Computed values

Formula, Space group, Functional, Cell volume per atom [A^3/atom]
Cs2SrVCl6, Fm-3m, r2SCAN+U+rVV10, 29.8